Simulation summary

monoclinic IGZO [P2/m], gallium-site manganese (MnGa), Ga and Zn ordered in rows, charge 0, spin 2, about Cs symmetry, nucleus: Mn with 5 O at 1.90 to 1.97 Å, part of the defect and with the most spin by PBEsol on HSE06 geometries (remark: transition-metal guests' couplings missed their lab check; the orbital term is left out, and may be large) → A_iso(⁵⁵Mn) -114 MHz, ⁵⁵Mn anisotropic hyperfine coupling b (A∥ = a + 2b) -30.3 MHz
monoclinic hafnium oxide, hafnium-site manganese (MnHf), charge 0, spin 3/2, about C1 symmetry, nucleus: Mn with 6 O at 1.84 to 2.16 Å, part of the defect and with the most spin by PBEsol on HSE06 geometries (remark: transition-metal guests' couplings missed their lab check; the orbital term is left out, and may be large) → A_iso(⁵⁵Mn) -119 MHz, ⁵⁵Mn anisotropic hyperfine coupling b (A∥ = a + 2b) 5.97 MHz
β-gallium oxide, gallium-site manganese (MnGa), charge +1, spin 3/2, on the Ga site with 6 O at a mean 2.00 Å, about Cs symmetry, nucleus: Mn with 6 O at 1.87 to 1.97 Å, part of the defect and with the most spin by DD-PBE0 on HSE06 geometries (remark: transition-metal guests' couplings missed their lab check; the orbital term is left out, and may be large) → A_iso(⁵⁵Mn) -125 MHz, ⁵⁵Mn anisotropic hyperfine coupling b (A∥ = a + 2b) 3.96 MHz
diamond cubic Si [Fd-3m], interstitial Mn, charge 0, spin 3/2, about C3v symmetry, nucleus: Mn with 10 Si at 2.42 to 2.79 Å, part of the defect and with the most spin by DD-PBE0 on HSE06 geometries (remark: transition-metal guests' couplings missed their lab check; the orbital term is left out, and may be large) → A_iso(⁵⁵Mn) -113 MHz, ⁵⁵Mn anisotropic hyperfine coupling b (A∥ = a + 2b) 11.6 MHz
4H-silicon carbide [P63mc], silicon-site manganese (MnSi), 4H polytype, charge -1, spin 2, on the quasi-cubic site of Si, about Cs symmetry, nucleus: Mn with 4 C at 2.01 to 2.04 Å, part of the defect and with the most spin by PBEsol on HSE06 geometries (remark: transition-metal guests' couplings missed their lab check; the orbital term is left out, and may be large) → A_iso(⁵⁵Mn) -62.5 MHz, ⁵⁵Mn anisotropic hyperfine coupling b (A∥ = a + 2b) -15.0 MHz
β-silicon nitride, silicon-site manganese (MnSi), charge -1, spin 2, about Cs symmetry, nucleus: Mn with 4 N at 1.85 to 1.93 Å, part of the defect and with the most spin by DD-PBE0 on HSE06 geometries (remark: transition-metal guests' couplings missed their lab check; the orbital term is left out, and may be large) → A_iso(⁵⁵Mn) -107 MHz, ⁵⁵Mn anisotropic hyperfine coupling b (A∥ = a + 2b) -29.8 MHz
gallium nitride, gallium-site manganese (MnGa), charge 0, spin 2, about C3v symmetry, nucleus: Mn with 4 N at 1.91 to 2.01 Å, part of the defect and with the most spin by DD-PBE0 on HSE06 geometries (remark: transition-metal guests' couplings missed their lab check; the orbital term is left out, and may be large) → A_iso(⁵⁵Mn) -97.7 MHz, ⁵⁵Mn anisotropic hyperfine coupling b (A∥ = a + 2b) -30.6 MHz